DFT results

clean 2×1-reconstructed Si(001) surface, band of the antisymmetric Si-C stretch of C bonded to four Si (mixed with the motion of the slab's own bonds; twist of SiH2 bonded to C and Si; one mode per cell) at the reacting site after the step Si2H6(g) → Si2H5* + H* (at the two atoms of one dimer (bare Si and bare C)), A_cell = 2.4 nm²
functional: r²SCAN+rVV10
remark: not checked against measurements; this method's intensities are noisy on Si and Ge, and weak ones by twofold or more; the product may have lower forms; less sure, as it couples to atoms that were held
infrared intensity (per cell, field normal to the surface): 0.0 km/mol

a-SiO2 (4.1 OH/nm²), band of the O-H stretch of hydrogen-bonded OH bonded to Si (the lower in wavenumber of 2 such; one mode per cell) at the reacting site before the step O-H* + SiMe2(NMe2)2 → O-SiMe(NMe2)2* + CH4, A_cell = 1.5 nm²
functional: GGA-PBEsol
remark: not checked against measurements; one small patch, and a learned potential made the glass
infrared intensity (per cell, field normal to the surface): 0.1 km/mol

β-Si3N4(0001) with surface densities of 6.0 nm⁻² for NH2 and 6.0 nm⁻² for NH, band of the antisymmetric N-H stretch of weakly hydrogen-bonded NH2 bonded to Si (3 modes per cell) at the reacting site before the step N-H* + Hf(OMe)4 → N-Hf(OMe)3* + MeOH, A_cell = 1.5 nm²
functional: GGA-PBEsol
remark: not checked against measurements
infrared intensity (per cell, field normal to the surface): 23 km/mol

hydroxylated α-Al2O3(0001), with 15.3 bridging OH per nm², band of the umbrella of CH3 bonded to C (2 modes per cell) at the reacting site after the step O-H* + Hf(MeCp)2Me(OMe) → O-Hf(MeCp)2(OMe)* + CH4, 1.4 nm² cell
functional: GGA-PBEsol
remark: not checked against measurements; the product may have lower forms
infrared intensity (per cell, field normal to the surface): 0.0 km/mol